{"compound": "α-quartz silicon dioxide", "system": "missing silicon atom (VSi), net spin 1 μB at charge -3 and 0 μB at charge -4, in a metastable form at charge -4", "method": "r2SCAN", "remark": "an unsure charge correction; one vibration describes it poorly; such values missed their lab check", "dimensionless Huang–Rhys coupling constant S for the defect relaxing in charge state -3 from its charge -4 geometry": 33, "ħΩ (charge -3, -3/-4 configuration coordinate) [meV]": 18, "dimensionless Huang–Rhys coupling constant S for the defect relaxing in charge state -4 from its charge -3 geometry": 62, "ħΩ (charge -4, -3/-4 configuration coordinate) [meV]": 21, "photoluminescence linewidth at 0 K for recombination of a valence-band hole with the defect in charge state -4 [eV]": 0.50}
{"compound": "monoclinic hafnium dioxide", "space_group": "P21/c", "system": "native oxygen interstitial (O_{i}), net spin 1 μB at charge +1 and 0 μB at charge 0", "method": "HISS", "remark": "one vibration describes it poorly; such values missed their lab check", "dimensionless Huang–Rhys coupling constant S for the defect relaxing in charge state +1 from its charge 0 geometry": 55, "ħΩ (charge +1, +1/0 configuration coordinate) [meV]": 25, "dimensionless Huang–Rhys coupling constant S for the defect relaxing in charge state 0 from its charge +1 geometry": 58, "ħΩ (charge 0, +1/0 configuration coordinate) [meV]": 30, "emission linewidth at 0 K for electron capture by the +1 charge state [eV]": 0.42}
{"compound": "beta-Si3N4", "space_group": "P63/m", "system": "interstitial Pt, net spin 1 μB at charge +1 and 0 μB at charge 0", "method": "DD-r²SCAN", "remark": "one vibration describes it poorly; such values missed their lab check", "dimensionless Huang–Rhys coupling constant S for the defect relaxing in charge state +1 from its charge 0 geometry": 89, "ħΩ (charge +1, +1/0 configuration coordinate) [meV]": 11, "dimensionless Huang–Rhys coupling constant S for the defect relaxing in charge state 0 from its charge +1 geometry": 93, "ħΩ (charge 0, +1/0 configuration coordinate) [meV]": 13, "emission linewidth at 0 K for electron capture by the +1 charge state [eV]": 0.41}